[HSE06-D3(BJ)//r2SCAN+rVV10] H-covered Ge(001)-2×1, reaction SiHCl3(g) + H* → SiHCl2* + HCl(g) (exchange with a surface group; the two bonds swap partners) at a surface Ge atom, 2.56 nm² cell (remark: not checked against measurements): binding energy before reaction (negative if bound) = -0.47 eV, ΔE_rxn from the separated reactants to the separated products = 0.19 eV, reaction energy from separated reactants to adsorbed products, before desorption = -0.05 eV, E_des of the gaseous product = 0.24 eV
[optB88-vdW//rev-vdW-DF2] HF adsorbed on F-precovered Rh(111) with 11.9 F atoms per nm², 1.01 nm² cell (remark: the same calculation in rev-vdW-DF2 missed its lab check on clean surfaces; an adsorbed state may be short-lived): ΔE_ads (negative for stable adsorption) = -0.66 eV
[r2SCAN+rVV10] partially Br-exchanged AlN(10-10) (1.1 NH2 per nm² replaced by Br), originally with one NH2 on each top Al and one H on each top N, 0.93 nm² cell: no. of broken back bonds (whole cell) = 0
[DD-PBE0 on HSE06 geometries] beta-gallium sesquioxide in C2/m, #12, K substitutional on Ga (K_Ga), charge -1, spin 1/2, on the Ga site with 6 O at a mean 2.00 Å, about C1 symmetry, nucleus: Ga with 6 O at 1.93 to 2.08 Å, 3.26 Å from the atom with the most spin (remark: this charge is never the stable one): C_Q(⁶⁹Ga) = 9.88 MHz, atomic spin population (Voronoi partitioning) = -0.001 electrons
[r2SCAN with semicore states] amorphous InGaZnO_x (In/Ga/Zn molar ratio 2/1/3), O atom (bonded to 2 In, 1 Ga and 1 Zn at 1.98 to 2.30 Å), defect-free, quenched sample 3 (remark: such values missed their lab check; a learned potential made the glass): ¹⁷O NMR quadrupolar coupling parameter C_Q = -2.62 MHz
[r2SCAN+rVV10] bare Ir(111), band of the symmetric Ru-O stretch of O bonded to Ir and Ru (one mode per cell) at the reacting site after the step RuO4 → RuO3* + O*, 1.0 nm² cell (remark: the product may have lower forms): mean bond distance of the stretching bonds = 1.811 Å, longitudinal interatomic force constant (Cartesian IFC) of the bond = 21.1 eV/Å²
[rev-vdW-DF2] cluster of 2 manganese atoms on a bare (10-10)-oriented wurtzite ZnO substrate, lowest form found, unreacted with the surface (remark: the same calculation in r2SCAN+rVV10 missed its lab check): average binding energy per atom of the supported cluster, free-atom reference (positive = bound) = 2.57 eV
[PBEsol on r2SCAN geometries] RuTi in Pm-3m, #221, Pd dissolved, rich limits set by the pure elements or spontaneous vacancies, ignoring other compounds (remark: the same calculation in r2SCAN missed its lab check; this route is in doubt): equilibrium activation energy for diffusion by the Ru vacancy mechanism, relative to its most stable site (Ru-rich limit) = 6.72 eV, Q (V_Ru mechanism, equilibrium, Ti-rich, from the most stable site) = 5.12 eV
[r2SCAN+rVV10 + transition-state theory with a kT/h prefactor] SiO2 on Si0.5Ge0.5(001) strained to Si, Si dangling bond (backed by two Si and one Ge, a model of the Pb1 centre) near the interface, 1.0 Å into the Si0.5Ge0.5 from interface 1, total charge 0, reaction: Si• + H2O → Si-OH + H (remark: one path at one site in one model; the released atom ends up bonded, not free; an end point may not be fully relaxed; the products have a lower arrangement; the end differs between HSE06 and r2SCAN; not checked against measurements): log10 of the backward rate constant in s⁻¹, including ZPE correction, at 125 °C = 2.7, log10 of the backward rate constant in s⁻¹, including ZPE correction, at 400 °C = 7.1
[LAK with a full core hole on r2SCAN geometries] amorphous Ga-Zn mixed oxide with a molar Ga-to-Zn ratio of 1:2, O atom (of a hydroxyl; neighbours Ga at 1.87 Å (which has 4 O), Zn at 2.08 Å (4 O), Zn at 2.20 Å (4 O); H at 0.974 Å; 0.97 Å from the defect) at interstitial H (charge +1; as a hydroxyl; nearest metals Zn at 2.5 Å, Ga at 2.5 Å, Zn at 2.6 Å, Zn at 2.9 Å and Zn at 3.1 Å) (remark: such values missed their lab check; a learned potential made the glass): oxygen K-edge absorption threshold shift ΔE relative to the same atom in the absence of the defect = 1.85 eV, defect-induced shift of the same atom's O K-edge absorption centroid = 0.98 eV
[LAK on r2SCAN geometries] amorphous Ga-Zn mixed oxide with a molar Ga-to-Zn ratio of 1:5, O atom (bonded to 1 Ga and 2 Zn; 2.96 Å from the defect) at an O vacancy holding one H (charge +1; as H on metal; the missing O was bonded to 1 Ga and 3 Zn; nearest metals Ga at 1.7 Å, Zn at 2.0 Å, Zn at 2.3 Å, Zn at 2.4 Å and Zn at 3.4 Å) (remark: such values missed their lab check; a learned potential made the glass): ¹⁷O NMR quadrupolar coupling parameter C_Q = 3.68 MHz
[PBEsol on r2SCAN geometries] Ge_i in amorphous Ru72B28, relaxed from the largest voids, mean over sites (remark: not checked against measurements; a learned potential made the glass): E_sol (ref. bulk Ge) = 0.22 eV
[r2SCAN] ZnTe:Li (F-43m, N_Li = 2.8×10²⁰ cm⁻³, 1.56% of Zn sites), periodic array of neutral dopants, at the undoped r2SCAN+rVV10 lattice, no spin-orbit coupling (remark: not checked against measurements): conduction band energy at the L point with respect to the CBM in the pristine host = 0.355 eV, dopant-induced change in the L-valley offset from the conduction band edge = -0.006 eV
[r2SCAN] cubic yttrium sesquioxide in Ia-3, #206, complex of an Al substitutional on Y and a F substitutional on O (Al_Y–F_O), charge +1, C1 symmetry, local vibrational mode: the only one, mainly a stretch of O-Al (remark: its lab check passed, but had no case like this; may lie within the host's longitudinal optical band): ¹⁶O → ¹⁸O isotope shift of the harmonic frequency for an O atom 1.82 Å from the defect Al atom = -12.3 1/cm
[LDA] magnesium and tungsten co-doped AlN, rocksalt phase, at 25% and 8.33% of the cation sites, respectively, stress-free, one quasi-random Al32Mg12W4N48 cell (remark: the same calculation in r2SCAN+rVV10 missed its lab check): total energy relative to the wurtzite structure = -29.5 meV per formula unit
[LAK on r2SCAN geometries] amorphous Ga-Zn mixed oxide with a molar Ga-to-Zn ratio of 2:1, O atom (bonded to 2 Ga and 2 Zn at 1.93 to 2.01 Å), defect-free, quenched sample 4 (remark: such values missed their lab check; a learned potential made the glass): ¹⁷O NMR quadrupolar coupling parameter C_Q = 2.64 MHz
[r2SCAN+rVV10] unsupported 8-cation-layer ZrO2 (100) slab cleaved from the tetragonal P42/nmc phase, indexed on a 3.6 × 3.6 × 5.2 Å cell, 2×1 cell, bare (remark: not checked against measurements; it may have no barrier to the lower form; only metastable): surface energy γ (mean of both faces) = 1.93 J/m^2, energy with respect to the bulk monoclinic (P21/c) phase = 622.7 meV per cation, ΔE above the lowest-energy configuration found for the same film = 100 meV per cation, size of the vacuum-level shift from one face to the other = 1.34 eV
[r2SCAN] Rh_i in amorphous ZrO2, charge +1, mean over cells' lowest sites (remark: a learned potential made the glass): atoms-in-molecules (AIM) charge on Rh = 0.57 e, spin moment of the whole cell (N↑ − N↓) = 0.0 Bohr magnetons
[ωB97M-V/SMD//B3LYP-D4] second transition state in the aqueous cleavage of the Si-O bond of Si(OH)3-OPO(OH)2 (a cluster model of phosphosilicate glass) by HF with HCl, 3 further explicit waters, etchant at 1 mol/L, its parts already together, associative path; at this point: Si-O breaks: WBI(Si–O_leaving) = 0.21, intrinsic atomic orbital partial charge on the central silicon atom = 1.97 e, charge of the departing O atom in the intrinsic atomic orbital basis = -0.99 e
[r2SCAN+rVV10//rev-vdW-DF2] CH3O* → CH3* + O* on the Si-terminated Mo5Si3(110) surface (remark: not checked against measurements): ΔE_rxn (species adsorbed separately) = -1.08 eV
[PBEsol on HSE06 geometries] gallium mononitride, complex of a F substitutional on N and an In substitutional on Ga (F_N–In_Ga), charge +1, spin 1/2, about Cs symmetry, nucleus: N with 3 Ga at 1.92 Å and 1 In at 2.12 Å, 2.12 Å from the atom with the most spin (remark: this charge is never the stable one): isotropic ¹⁴N hfcc = 22.9 MHz, nitrogen-14 anisotropic hyperfine parameter (A∥ − a)/2 = 3.64 MHz, ¹⁴N nuclear quadrupole coupling constant = -0.25 MHz, atomic spin population (Voronoi partitioning) = 0.078 electrons
[DD-PBE0 on HSE06 geometries] gallium monoarsenide, Pt substitutional on Ga (Pt_Ga), charge -2, spin 1/2, about Cs symmetry, nucleus: Pt with 4 As at 2.41 to 2.42 Å, part of the defect and with the most spin (remark: transition-metal guests' couplings missed their lab check; the orbital term is left out, and may be large): anisotropic ¹⁹⁵Pt hyperfine coupling constant b (A∥ = a + 2b) = 213 MHz
[r2SCAN-D4//ωB97X-D3(BJ)] gas-phase dissociation VH(OEt)3 → V(OEt)3 + H (remark: not checked against measurements): ΔE_diss(0 K) = 2.40 eV
[DD-PBE0 on HSE06 geometries] 4H-carborundum, complex of a S substitutional on C and a Ti substitutional on Si (S_C–Ti_Si), 4H polytype, charge 0, spin 1, on the quasi-cubic site of C and the quasi-cubic site of Si, about C3v symmetry, nucleus: Ti with 4 C at 2.05 to 2.50 Å and 1 S at 2.31 Å, part of the defect and with the most spin (remark: not checked against measurements): quadrupole coupling constant eQV_zz/h for titanium-47 = 21.4 MHz
[r2SCAN] amorphous InGaZnO_x (In/Ga/Zn molar ratio 1/4/1), O atom (bonded to 1 In and 2 Ga; 3.87 Å from the defect) at an O vacancy (charge +2; the missing O was bonded to 3 Ga; nearest metals Ga at 2.4 Å, Ga at 2.7 Å, Ga at 2.9 Å, Ga at 3.3 Å and Ga at 3.5 Å) (remark: such values missed their lab check; a learned potential made the glass): ¹⁷O NMR quadrupolar coupling parameter C_Q = 3.15 MHz, asymmetry η_Q of the quadrupole coupling tensor = 0.71
[r2SCAN] Cr segregated at the Σ9 (221)[1-10] symmetric tilt grain boundary in bcc Mo, substituting on the most open Mo site, one solute atom per 0.89 nm² (remark: this method missed its lab check): ΔE_seg (bulk Mo substitutional reference, negative = exothermic segregation) = -0.12 eV
[vdW-DF2] pyridine adsorbed on bare tetragonal W2N(001), of the β-Mo2N type, coverage 0.68 per nm², intact (remark: the same calculation in r2SCAN+rVV10 missed its lab check; the surface is metastable, as it has a lower form): binding energy to the surface (negative if bound) = -2.04 eV
[rev-vdW-DF2 on r2SCAN+rVV10 geometries] vitreous La2Si2O7, one H2O molecule, at one cell's bottleneck, in a ring of 2 La, 4 Si and 6 O atoms, centred 1.7 Å from the nearest atom of the undisturbed glass, closest contact H to O 1.52 Å (remark: not checked against measurements; a learned potential made the glass; for the intact gas, which may also react with the glass; a lower path may be missing; the energy may include a settling of the glass; a lower site may be missing): migration energy E_m (deepest site to the peak of the lowest-barrier path across the glass) = 1.85 eV
[r2SCAN+rVV10 on rev-vdW-DF2 geometries] bare tetragonal SrTiO3(001), TiO2-ended, ordered monolayer of the alcohol C18H38O (R-OH → RO* + H*, R = octadecyl, H* on a surface anion) (remark: not checked against measurements; a small difference, which magnifies errors; at one density or more, protons moved, so the layer isn't quite the equation's product): incremental reaction energy per added molecule (3.30 → 4.95 nm⁻², negative if exothermic) = -2.8 eV
[r2SCAN+rVV10] planar-constrained hexagonal h-AlN with 8.33% of the cations replaced by Zn and 8.33% by Hf, clamped to the wurtzite phase's (0001) plane at -3% biaxial strain, one quasi-random Al40Zn4Hf4N48 cell: N effective coordination number = 3.2, average length of bonds to N = 1.788 Å
[r2SCAN] free monolayer of h-BN, one impact of a neutral 25 eV H atom, incident along the normal, aimed at a point 0.1 Å from the highest B atom, on a line that passes 0.10 Å from B at the top and 1.38 Å from N at the top, slab at 0 K, at the moment of the greatest force on the projectile (remark: not checked against measurements; one trajectory, not a mean): potential energy change ΔE_pot from the resting slab and far-off projectile = 22.78 eV
[r2SCAN] an In vacancy near the interface of HfO2 on In-terminated InAs(001), 6.7 Å into the InAs from interface 2, the lower cation-terminated (001) face of InAs against HfO2, at a site bonded to 4 As (remark: one site in one model; the defect moves or rebonds away from this site; the same calculation in HSE06 missed its lab check): defect effective U parameter centered on charge state +2 = -0.84 eV, defect effective U parameter centered on charge state +1 = 1.09 eV